Computed values

Compound & Symmetry & System & Method & Result & experiment \\
\hline
AgGaGeSe4 & I-4 & - & r2SCAN+rVV10 & mass per unit volume 5.41 g/cm^3; ΔE vs. competing phases -15 meV per atom; E$_{coh}$ per atom 3.45 eV atom⁻¹ & AgGaGeSe4 (tetragonal, I-42d): density 5.389 g/cm³ (calculated from X-ray cell) \\
MgTiAs2O8 & Cmmm & temperature: 300, grain: 20 & Boltzmann equation in PET-MAD, on a structure that the potential relaxed and DFT didn't & direction-averaged κ$_{L}$ for 20 nm grains at 300 K from the phonon BTE with an MLIP 6.99 W/mK & - \\